| compound | system | functional | remark | result |
|---|---|---|---|---|
| reactant complex of the gas-phase reaction Al(CH3CH(CH3)O)(CH3)2 + SiF(OSiH3)3 → Al(CH3)2F + Si(OSiH3)3(OCH(CH3)2) | singlet; second reactant: a molecular model of a fluoride; surface modeled: silica | ωB97X-D3(BJ) | - | molar entropy at 298 K and 1 bar referenced to the isolated reactants -248.1 J/(mol K); bond length d_Al–O of the additional bond between the two reacting species 1.83 Å; order of the additional aluminum-oxygen bond between the two reacting species from Mayer analysis 0.67; net charge of the first reactant fragment from Hirshfeld population analysis 0.15 e |
| entrance-channel complex of the gas-phase MoO₂Br₂ + CH₃ → MoO₂Br + CH₃Br abstraction | doublet spin state | ωB97X-D3(BJ) | - | molar entropy at 298 K and 1 bar referenced to the isolated reactants -119.8 J/(mol K); bond length d_Mo–C of the additional bond between the two reacting species 3.03 Å; order of the additional molybdenum-carbon bond between the two reacting species from Mayer analysis 0.21; net charge of the first reactant fragment from Hirshfeld population analysis -0.05 e; summed atomic spin populations Σρ_spin of the reactant 1 fragment 0.14 |
| the reactant complex of the gas-phase reaction MoOCl4 + SiH3OH → MoO(OSiH3)Cl3 + HCl | singlet; second reactant: a molecular model of a lone silanol, in its smallest model; surface modeled: silica | ωB97X-D3(BJ) | - | molar entropy at 298 K and 1 bar referenced to the isolated reactants -151.9 J/(mol K); net charge of the first reactant fragment from Hirshfeld population analysis -0.07 e |
| the reactant complex of the gas-phase abstraction AlH(CH3)2 + O → Al(CH3)2 + OH | triplet | ωB97X-D3(BJ) | - | molar entropy at 298 K and 1 bar referenced to the isolated reactants -100.4 J/(mol K); bond length d_Al–O of the additional bond between the two reacting species 1.75 Å; order of the additional aluminum-oxygen bond between the two reacting species from Mayer analysis 1.08; net charge of the first reactant fragment from Hirshfeld population analysis 0.30 e; summed atomic spin populations Σρ_spin of the reactant 1 fragment 1.03 |
| intermediate in the gas-phase oxidative addition of N₂H₄ to MoCl₄ to give Mo(NH₂)₂Cl₄ | multiplicity = 3, bonds present: both old and new | ωB97X-D3(BJ) | - | molar entropy at 298 K and 1 bar referenced to the isolated reactants -174.3 J/(mol K); net charge of the first reactant fragment from Hirshfeld population analysis -0.49 e; summed atomic spin populations Σρ_spin of the reactant 1 fragment 1.97 |
| the reactant complex of the gas-phase reaction HfCl4 + cyclo[NHSiH2NHSiH2] → Hf(cyclo[NSiH2NHSiH2])Cl3 + HCl | singlet; second reactant: a molecular model of a silazane ring of two Si; surface modeled: silicon nitride | ωB97X-D3(BJ) | a structure keeps a stray imaginary mode | molar entropy at 298 K and 1 bar referenced to the isolated reactants -164.9 J/(mol K) |
| an intermediate of the gas-phase ligand exchange MoOCl4 + BH3 → MoH(O)Cl3 + BH2Cl | singlet, with both the old and the new bonds | ωB97X-D3(BJ) | - | molar entropy at 298 K and 1 bar referenced to the isolated reactants -147.7 J/(mol K); bond length d_Mo–B of the additional bond between the two reacting species 2.72 Å; order of the additional molybdenum-boron bond between the two reacting species from Mayer analysis 0.22; net charge of the first reactant fragment from Hirshfeld population analysis 0.18 e |
| the product complex of the gas-phase abstraction MoO2F2 + H → MoO2F + HF | doublet | ωB97X-D3(BJ) | - | molar entropy at 298 K and 1 bar referenced to the isolated reactants -80.9 J/(mol K); bond length d_F–H of the additional bond between the two reacting species 1.55 Å; order of the additional fluorine-hydrogen bond between the two reacting species from Mayer analysis 0.14; net charge of the first reactant fragment from Hirshfeld population analysis -0.20 e; summed atomic spin populations Σρ_spin of the reactant 1 fragment 0.99 |
| product complex of the gas-phase silylation Nb((CH3)3CN)(N(CH3)2)3 + SiH4 → Nb((CH3)3CN)(N(CH3)2)2(SiH3) + HN(CH3)2 | total electron spin 0 | ωB97X-D3(BJ) | - | molar entropy at 298 K and 1 bar referenced to the isolated reactants -143.1 J/(mol K); net charge of the first reactant fragment from Hirshfeld population analysis 0.16 e |
| the reactant complex of the gas-phase reaction Ti(N(CH3)2)4 + SiH(NH2)3 → TiH(N(CH3)2)3 + Si(NH2)3(N(CH3)2) | singlet; second reactant: a molecular model of a hydride on nitride; surface modeled: silicon nitride | ωB97X-D3(BJ) | - | molar entropy at 298 K and 1 bar referenced to the isolated reactants -241.4 J/(mol K); bond length d_Ti–N of the additional bond between the two reacting species 2.37 Å; order of the additional titanium-nitrogen bond between the two reacting species from Mayer analysis 0.32; bond length d_Ti–Si of the additional bond between the two reacting species 2.75 Å; order of the additional titanium-silicon bond between the two reacting species from Mayer analysis 0.22; net charge of the first reactant fragment from Hirshfeld population analysis -0.02 e |
| reactant adduct in the vapor-phase protolysis step AlCl₃ + HI → AlCl₂I + HCl | total electron spin 0 | ωB97X-D3(BJ) | - | molar entropy at 298 K and 1 bar referenced to the isolated reactants -115.6 J/(mol K); net charge of the first reactant fragment from Hirshfeld population analysis -0.31 e |
| the reactant complex of the gas-phase ligand exchange ScCl3 + SiH(CH3)3 → ScHCl2 + SiCl(CH3)3 | singlet | ωB97X-D3(BJ) | - | molar entropy at 298 K and 1 bar referenced to the isolated reactants -140.1 J/(mol K); bond length d_Sc–Si of the additional bond between the two reacting species 3.24 Å; order of the additional scandium-silicon bond between the two reacting species from Mayer analysis 0.17; net charge of the first reactant fragment from Hirshfeld population analysis -0.24 e |
| product adduct in the gas-phase ligand-exchange reaction of HfCl₄ with AlI₃ to give HfCl₃I and AlClI₂ | total electron spin 0 | ωB97X-D3(BJ) | - | molar entropy at 298 K and 1 bar referenced to the isolated reactants -177.2 J/(mol K); bond length d_Hf–I of the additional bond between the two reacting species 3.01 Å; order of the additional hafnium-iodine bond between the two reacting species from Mayer analysis 0.50; bond length d_Cl–Al of the additional bond between the two reacting species 2.19 Å; order of the additional chlorine-aluminum bond between the two reacting species from Mayer analysis 0.88; net charge of the first reactant fragment from Hirshfeld population analysis -0.08 e |
| reactant complex of the gas-phase oxidative addition RhCp + SiH2Cl2 → RhH(SiHCl2)Cp | S = 1 | ωB97X-D3(BJ) | - | molar entropy at 298 K and 1 bar referenced to the isolated reactants -138.5 J/(mol K); d(Rh–Cl) of the shorter extra bond linking the two reactants 2.46 Å; Mayer bond order of the shorter additional Rh-Cl bond between the two reactants 0.47; d(Rh–Cl) of the longer extra bond linking the two reactants 2.61 Å; Rh–Cl Mayer bond order (longer extra bond linking the reactants) 0.36; net charge of the first reactant fragment from Hirshfeld population analysis 0.15 e |
| entrance-channel complex of the gas-phase TaI₅ + SiCl₃ → TaI₄ + SiCl₃I abstraction | doublet spin state | ωB97X-D3(BJ) | - | molar entropy at 298 K and 1 bar referenced to the isolated reactants -147.0 J/(mol K); net charge of the first reactant fragment from Hirshfeld population analysis 0.00 e; summed atomic spin populations Σρ_spin of the reactant 1 fragment 0.01 |
| product complex of the gas-phase protolysis Rh(EtCp)(CO)2 + HI → RhI(CO)2 + EtCpH | singlet; EtCpH: 1-ethylcyclopentadiene | ωB97X-D3(BJ) | - | molar entropy at 298 K and 1 bar referenced to the isolated reactants -142.9 J/(mol K); net charge of the first reactant fragment from Hirshfeld population analysis 0.24 e |